First-principles data

compound & space group & case & functional & remark & result \\
\hline
Al (aluminium) & Fm$\bar{3}$m & randomly distributed substitutional Ru on Al sites, defect-to-lattice-site ratio 5.8:100, frozen ions, orientationally averaged & LDA + Kubo-Greenwood on PBEsol geometries & - & residual resistivity ρ$_{0}$ 32.1 μΩ-cm; residual resistivity per unit defect concentration 5.6 μΩ cm per % of sites \\
Ta2AlC & P63/mmc & Ni on Al's site & DFT (r2SCAN) & - & atomic magnetic moment of nickel 0 Bohr magnetons; relaxation volume ΔV$_{rel}$ -1.5 Å3; shortest nickel-aluminum distance 2.70 Å; shortest nickel-tantalum distance 2.78 Å \\
wurtzite AlN & P63mc & Ga on Al's site next to a vacancy of N, charge -2, spin 1/2, about Cs symmetry, nucleus: Al with 4 N at 1.88 to 1.91 Å, 3.32 Å from the atom with the most spin, mean of 2 alike & hybrid DFT (HSE06) & the isotropic part lacks core polarization & principal ²⁷Al hyperfine coupling of smallest magnitude 14.4 MHz; intermediate-magnitude principal component of A(²⁷Al) 14.5 MHz; ²⁷Al principal hyperfine constant A$_{ii}$ (largest in magnitude) 17.6 MHz \\
WN (tungsten mononitride) & Pm$\bar{3}$m & bromine trapped by the tungsten vacancy, Br environment: 3 W + 7 N, off-lattice host N & RPBE on rescaled r2SCAN geometries & not checked against measurements; the lowest interstitial has a host atom off its site, which may take a high barrier to reach; in the undisturbed crystal it would dissolve less, bind to vacancies much more strongly and perhaps move faster; the small cell strains the interstitial, raising its energy & binding energy of interstitial bromine to the vacancy excluding ZPE (positive for attraction) 4.27 eV; Br–vacancy binding energy (relative to interstitial Br, positive for attraction, with r2SCAN ZPE correction) 4.27 eV \\
bare (111)-oriented rhodium surface & - & Cl atom (bonded to Ga) of intact adsorbed GaCl3, 1.01 nm⁻² coverage & r2SCAN+rVV10 & at best metastable, as a reacted form is lower & internuclear distance of the chlorine-gallium bond 2.14 Å; height relative to the topmost heavy atom of the surface before adsorption 4.1 Å \\
polar o-phase (Pca21) ZrO$_{2}$ containing uncompensated O vacancies at a site concentration of 3.12% & - & coherent with the polar phase's (111) plane at -2% biaxial strain, in its own energetically preferred orientation, Zr$_{32}$O$_{62}$ simulation cell & HSE06 on r2SCAN+rVV10 geometries & not checked against measurements & energy difference from the polar Pca2_1 film, E − E$_{film}$(Pca2_1) 0.0 meV per formula unit \\
zincite (zinc monoxide) & - & Cu replacing Zn next to Li replacing Zn, charge -1, spin 1/2, about Cs symmetry, nucleus: O with 3 Zn at 1.96 to 1.97 Å and 1 Cu at 2.01 Å, 2.01 Å from the atom with the most spin, mean of 2 alike & r2SCAN on HSE06 geometries & - & Voronoi spin population of the atom 0.043 electrons \\
gaseous Au(CNMe) & - & name: (methyl isocyanide)gold & binary-encounter-Bethe (BEB) theory on G0W0 levels//ωB97X-D3(BJ) & not checked against measurements & Maxwell-averaged electron ionisation rate coefficient ⟨σv⟩ at T$_{e}$ = 2 eV 1.4e-15 m³/s; Maxwell-averaged electron ionisation rate coefficient ⟨σv⟩ at T$_{e}$ = 3 eV 6.7e-15 m³/s; Maxwell-averaged electron ionisation rate coefficient ⟨σv⟩ at T$_{e}$ = 5 eV 3e-14 m³/s; Maxwell-averaged electron ionisation rate coefficient ⟨σv⟩ at T$_{e}$ = 10 eV 1.2e-13 m³/s \\
CdSe & P63mc & wurtzite structure, in tension along [0001], other stresses relaxed & DFT (r2SCAN) & - & frequency of the softest non-translational phonon mode in a small supercell under 15% tensile strain (negative values denote imaginary modes) 0.92 THz \\
clean (110)-oriented InAs surface & - & S atom (in SH; bonded to H, and to In of the surface) of the adsorbed product of the step H2S → SH* + H* (H2S dissociates at a bond to H), 0.64 nm⁻² coverage & HSE06 ΔSCF on r2SCAN+rVV10 geometries & its lab check passed, but had no case like this; the product may have lower forms & BE(S 2p3/2) relative to E$_{vac}$ of the surface prior to adsorption (single-line experimental calibration) 165.97 eV \\
the aqueous oxidation of the Si-Si bond of Si(OH)3-SiH2BH3⁻ (a cluster model of boron-doped silicon) by H2O2 & - & 3 further explicit waters, etchant at 1 mol/L, one-step oxidation & ωB97M-V/SMD//B3LYP-D4 & this method missed its lab check & relative electronic energy of the pre-reactive complex (separated reactants set to zero) -49.9 kJ/mol; electronic energy of the transition state relative to the separated reactants (2 Si-O bonds form, Si-Si breaks, O-O breaks and 3 H transfers) 52.2 kJ/mol; electronic energy of the post-reactive complex measured from the reactants at infinite separation -602.8 kJ/mol \\
ordered Hf$_{0.5}$Zr$_{0.5}$O$_{2}$ & Pc & C replacing O next to Si replacing Hf, polar orthorhombic phase, Hf and Zr in alternate (001) planes, charge +1, spin 1/2, on the O site with 2 Hf and 1 Zr at a mean 2.11 Å, about C1 symmetry, nucleus: Zr with 7 O at 2.09 to 2.26 Å, 3.12 Å from the atom with the most spin & r2SCAN on HSE06 geometries & the isotropic part is numerically unsure by about 3 MHz; the isotropic part lacks core polarization; in a test radical the isotropic part was over 25% off the all-electron value & isotropic hyperfine parameter a for zirconium-91 -12.8 MHz \\
bare Ru(0001) & - & band of the skeletal bend at C bonded to O, Ru and W (mixed with the skeletal bend at W bonded to four C and four Ru; the lower in wavenumber of 2 such; one mode per cell) at the reacting site after the step W(CO)5* → W(CO)4* + CO* (earlier: W(CO)6 dissociates at its bond to CO), 1.0 nm² cell & rev-vdW-DF2 & such values missed their lab check in r2SCAN+rVV10; the product may have lower forms & harmonic frequency 331 cm^-1 \\
TiN(100) surface without adsorbates & - & reaction SiH3* → SiH2* + H* (further dissociation; following SiH3(NiPr2) → SiH3* + NiPr2*; the grafted Si is bonded to no atom of the surface), surface supercell of 1.16 nm² & rev-vdW-DF2//r2SCAN+rVV10 & not checked against measurements & energy barrier 0.90 eV; activation energy of the reverse reaction 0.44 eV \\
amorphous GaZnO_x (Ga/Zn = 2/1) & - & Ga atom (with a share of the trapped electrons; neighbours O at 1.88, 1.91 and 2.04 Å; nearest metal Zn at 2.37 Å; 5.64 Å from the defect) at interstitial H (charge -1; as a hydroxyl; nearest metals Ga at 2.4 Å, Ga at 2.4 Å, Ga at 2.6 Å, Ga at 2.9 Å and Ga at 3.0 Å) & DFT (r2SCAN) & a learned potential made the glass; metals trap two of the electrons; includes a lasting rearrangement of the glass & excess s-electron population in the atomic sphere over that of the same atom in the absence of the defect 0.16 \\
interface between N-terminated rocksalt TaN(111) and fcc Ir(111) & - & lower crystal first, 3:4 ratio of surface cells, max. strain 0.5%, 30° between close-packed directions of adjacent crystals & PBEsol + Landauer transport & the same calculation in r2SCAN missed its lab check on sharp joins of pure metals; an idealized interface; a layer is distorted or partly rebuilt & AR 6.90 fΩ m²; mean electron reflectivity (incidence from the lower TaN) 92.0 %; 1 − T̄ for electrons incident from the upper Ir (T̄ = mean transmission probability) 93.0 %; areal Landauer conductance 0.1341 ×10¹⁵ S/m² \\
Ti5Si3 & P63/mcm & S migration by the interstitial mechanism, at the highest saddle for diffusion in three dimensions, S next to 2 Si and 5 Ti, host Si displaced off the lattice sites & DFT (r2SCAN) & rough, from a coarse k-mesh & relaxation volume ΔV$_{rel}$ 18.1 Å3 \\
zinc-blende gallium monoarsenide & F$\bar{4}$3m & B replacing Ga next to an As vacancy, charge 0, spin 1/2, about Cs symmetry, nucleus: Ga with 4 As at 2.45 to 2.49 Å, 3.92 Å from the atom with the most spin, mean of 2 alike & DD-PBE0 on HSE06 geometries & this charge is never the stable one & Voronoi spin population of the atom 0.006 electrons \\
amorphous Si$_{3}$N$_{4}$ surface terminated with 4.3 NH$_{2}$ and 4.3 NH per nm² & - & etch step (*N)2(*NH)Si(NH2) + HF(g) → (*N)2(*NH)SiF + NH3(g) (HF replacing NH2, with a neighbouring group of the surface as the proton's relay), Si site with initial Si-N bond lengths of 1.71, 1.71, 1.81 and 1.85 Å, cleavage of the 1.71 Å bond, 1.16 nm² surface cell & r2SCAN+rVV10 & a proton is already shared or passed in the adsorbed state; one patch of a glass that a learned potential made; one site of one small amorphous model; the surface is metastable, as it has a lower form & zero-point energy correction to the adsorption energy prior to reaction 0.12 eV \\
amorphous InGaZnO_x (In/Ga/Zn molar ratio 10/1/1) & - & O atom (bonded to 2 In and 1 Ga; to 3 In and 1 Ga without the defect; 3.22 Å from the defect) at an O vacancy holding one H (charge +1; as H on metal; the missing O was bonded to 2 Ga and 1 Zn; nearest metals Ga at 1.8 Å, Zn at 1.9 Å, Ga at 2.8 Å, Ga at 3.2 Å and In at 3.5 Å) & DFT (r2SCAN) & such values missed their lab check; a learned potential made the glass & ¹⁷O C_Q 4.46 MHz; EFG tensor asymmetry 0.40 \\
amorphous InGaO_x (In/Ga = 2/1) & - & Ga atom (neighbours O at 1.83, 1.85 and 1.90 Å; H at 1.57 Å; nearest metal Ga at 3.04 Å; 1.57 Å from the defect) at an O vacancy holding one H (charge -1; as H on metal; the missing O was bonded to 2 In and 2 Ga; nearest metals In at 1.9 Å, Ga at 1.9 Å, Ga at 2.1 Å, In at 2.6 Å and Ga at 3.5 Å) & HSE06 ΔSCF on r2SCAN geometries & not checked against measurements; a learned potential made the glass; metals trap two of the electrons, and in HSE06 such forms are almost never as stable as charge +1; without the cell's charged background, about 0.2 eV higher per unit of positive charge & Ga 2p core-level shift (CLS) from the mean Ga binding energy in the pristine film 0.18 eV \\
hydroxylated monoclinic HfO2(001), with 7.6 bridging OH per nm² & - & F atom (bonded to Si; F-Si 1.59 Å; one of 2 alike) of intact adsorbed SiF4, coverage 0.95 per nm² & r2SCAN ΔSCF on r2SCAN+rVV10 geometries & not checked against measurements & F 1s BE shift (reference: F attached to Si in SiF$_{4}$ vapor) -3.31 eV; ΔBE_initial(F 1s) vs. F bonded to Si in SiF$_{4}$(g) -1.84 eV; final-state effect on the F 1s core-electron binding energy shift from F bonded to Si in gaseous SiF$_{4}$ -1.47 eV \\
amorphous InZnO_x (In/Zn = 5/1) & - & O atom (bonded to 3 In and 1 Zn; to 3 In without the defect; 2.66 Å from the defect) at interstitial H (charge -1; as H on metal; nearest metals In at 1.8 Å, In at 1.9 Å, In at 3.0 Å, In at 3.5 Å and Zn at 3.6 Å) & DFT (r2SCAN) & not checked against measurements; a learned potential made the glass; usually not the lowest form at this charge; without the cell's charged background, about 0.2 eV higher per unit of positive charge; with the core hole its sign may differ & O 1s binding energy shift in the initial-state approximation, relative to the O mean in the pristine film 0.40 eV; O 1s binding energy shift without final-state effects, relative to the same atom in the absence of the defect -0.04 eV \\
Zr(C$_{2}$H$_{5}$)I$_{3}$* → Zr(C$_{2}$H$_{4}$)I$_{3}$* + H* step on Al-terminated D0₂₃-ZrAl$_{3}$(110) & - & - & RPBE//rev-vdW-DF2 & this method puts whole depositions too far uphill & energy of reaction with all species adsorbed separately 0.06 eV \\
alpha-aluminum trifluoride & - & Ar interstitial & DD-RSH-CAM & a lower state may be missing; the carriers may be the host's own; a charge may not be stable; this method missed its lab check on levels & photoluminescence linewidth at room temperature for recombination of a conduction-band electron with the defect in charge state +1 1.11 eV \\
adsorbed SiH$_{2}$I$_{2}$ on bare Pd(111) & - & coverage 0.95 per nm², reacted: split into SiH (on Pd), H (on Pd) and 2 × I (on Pd), 1 Si-H and 2 I-Si bonds opened & r2SCAN+rVV10 & this method missed its lab check & energy change on reactive adsorption of the gas-phase molecule (negative if exothermic) -5.53 eV \\
hydroxylated α-Al$_{2}$O$_{3}$(0001) termination with 15.3 μ-OH/nm² & - & C atom (in a molecule with no bond to the surface; bonded to 3 H and C) of intact adsorbed BuPO3H2, 0.73 nm⁻² coverage & PBEsol ΔSCF on r2SCAN+rVV10 geometries & not checked against measurements & core-level C 1s binding-energy shift (relative to C bonded to 3 H and C in gaseous BuPO3H2) -0.85 eV \\
the reaction Ni(dmap)2* → Ni(dmap)* + dmap* on Ni/Si-terminated NiSi(111) precovered with 3.9 I per nm² & - & 1.54 nm² cell, dmap: 1-dimethylamino-2-propoxide & harmonic transition-state theory on optB88-vdW//rev-vdW-DF2 & the same calculation in rev-vdW-DF2 missed its lab check on clean surfaces' barriers; any barrier to entering the layer is left out; may be too fast, as any rise to the separated fragments isn't counted & log10(s$_{r}$) at 300 °C, with s$_{r}$ the reactive sticking coefficient without blocking by the layer 0.0 \\
otherwise hydrogen-covered silicon (111) face & - & band of the rock of SiH3 bonded to Si (2 modes per cell) at the reacting site after the step Si2H6(g) → Si2H5* + H* (at two neighbouring top atoms (bare Si and bare Si)), simulation cell of 1.2 nm² & r2SCAN+rVV10 & the product may have lower forms & ω$_{harm}$ (intensity-weighted mean) 509 cm^-1; harmonic wavenumber with deuterium substituted for hydrogen 415 cm^-1 \\
4H-carborundum & - & Ti replacing Si next to the O interstitial, 4H polytype, charge +1, spin 1/2, on the quasi-cubic site of Si, about Cs symmetry, nucleus: C with 3 Si at 1.86 to 1.89 Å and 1 Ti at 2.01 Å, 3.03 Å from the atom with the most spin & DD-PBE0 on HSE06 geometries & - & isotropic ¹³C hyperfine coupling constant 2.16 MHz; b(¹³C) (where A∥ = a + 2b) 4.43 MHz; Voronoi spin population of the atom 0.033 electrons \\
Ni substituting for Ru at the coincidence interface of RuAl(110) with N-terminated TiN(111) & - & one solute atom per 1.64 nm², matched at 13:21 surface cells, rotated by 11.3°, TiN strained by 1.7% and -1.2% & RPBE & not checked against measurements; an idealized interface, with no sites tried inside the TiN & impurity segregation energy at the most favourable site with respect to a substitutional lattice site in bulk RuAl (negative = exothermic) -0.39 eV \\
a-SiO$_{2}$ with 1.4 free OH/nm² & - & ligand transfer O* + PF5 → O-PF4* + F*, which hands F to a top Si atom (originally bonded to 4 O), cell area 1.45 nm² & HSE06-D3(BJ)//r2SCAN+rVV10 & not checked against measurements; one patch of a glass that a learned potential made; other bonds change too; the site is in a strained three-membered ring; the surface is metastable, as it has a lower form & activation energy of the reverse reaction 2.03 eV \\